We ran HSE06, on the structure from r2SCAN on rubidium ditungstate (Rb2W2O7) (space group #14) and found that its electronic permittivity in HSE06 is 3.56.